Ca₃Ga₂O₆ in No. 139
functional: G0W0+BSE
remark: doubtful: the differences between the cells may be largely numerical noise or rounding
spectral position of the lowest-energy bright exciton: 3.400 eV
optical absorption threshold at 10 per micron: 3.299 eV

RbAgPtF₆ in No. 149
functional: HSE06+BSE
spectral position of the lowest-energy bright exciton: 1.914 eV

zircon-type hafnium silicate, +1% biaxial strain parallel to (001), zero out-of-plane strain
functional: HSE06+BSE
spectral position of the lowest-energy bright exciton: 6.449 eV
589 nm refractive index with excitonic contributions included: 2.019

SiC₂N₄ in No. 224, +3.6% biaxial strain parallel to (111), zero out-of-plane strain
functional: G0W0+BSE
remark: doubtful: the result may have an error that comes from the set-up or the analysis
spectral position of the lowest-energy bright exciton: 5.394 eV
optical absorption threshold at 10 per micron: 5.322 eV
optical reflectance for 589 nm light: 5.637 %
589 nm refractive index: 1.623

Y6WO12 in R-3
functional: HSE06+BSE
remark: doubtful: the result may have an error that comes from the set-up or the analysis
spectral position of the lowest-energy bright exciton: 4.011 eV

C7H5P in Pc, +1% uniaxial strain along [010]
functional: HSE06+BSE
spectral position of the lowest-energy bright exciton: 2.817 eV

C₄H₆O₂ in No. 43, P = 4 GPa
functional: HSE06+BSE
remark: doubtful: the result may have an error that comes from the set-up or the analysis
spectral position of the lowest-energy bright exciton: 5.546 eV

Sc₂VAsO₈ in No. 82
functional: HSE06+BSE
remark: doubtful: the result may have an error that comes from the set-up or the analysis
spectral position of the lowest-energy bright exciton: 3.487 eV

C₅N₄ in No. 161
functional: HSE06+BSE
remark: doubtful: the result may have an error that comes from the set-up or the analysis
spectral position of the lowest-energy bright exciton: 5.401 eV

AgC₆F₅ (pentafluorophenylsilver) in No. 63, applied [001]–[100] shear of +3.38%
functional: G0W0+BSE
spectral position of the lowest-energy bright exciton: 4.102 eV
589 nm refractive index with excitonic contributions included: 1.832

SrPbMo₂O₈ in No. 82, uniaxially strained by -1.6% along [001]
functional: HSE06+BSE
spectral position of the lowest-energy bright exciton: 3.703 eV
589 nm refractive index with excitonic contributions included: 2.278

Xe (xenon) in No. 225
functional: HSE06+BSE
spectral position of the lowest-energy bright exciton: 5.812 eV
589 nm refractive index with excitonic contributions included: 1.603
measured: Xe (solid, Fm-3m): refractive index 1.443 (at 546.1 nm, solid at the triple point)

3R-cuprous aluminate, uniaxially strained by +2% along [0001]
functional: HSE06+BSE
spectral position of the lowest-energy bright exciton: 3.576 eV
589 nm refractive index with excitonic contributions included: 2.468

AlSiO₃ in No. 162
functional: HSE06+BSE
spectral position of the lowest-energy bright exciton: 5.781 eV
589 nm refractive index with excitonic contributions included: 1.848

nitronium nitrate (nitrogen pentoxide) in No. 194
functional: G0W0+BSE
spectral position of the lowest-energy bright exciton: 4.594 eV
589 nm refractive index with excitonic contributions included: 1.566